ordered CdTe₀.₈Se₀.₂ in P3m1 by r2SCAN + spin-orbit coupling (remark: The undoped crystal's own electrons and holes change the coefficient by 10 μV/K or more up to 10¹⁹ per cm³ at 900 K, and the second set's often at heavier doping and lower temperature too. Those values hang on the gap, and on giving electrons and holes the same relaxation time. r2SCAN usually makes a gap too narrow. HSE06 gives these bands a gap of 0.89 eV) -> S (undoped, 300 K) -475 μV K⁻¹, S (undoped, 600 K) -298 μV K⁻¹, S (undoped, 900 K) -209 μV K⁻¹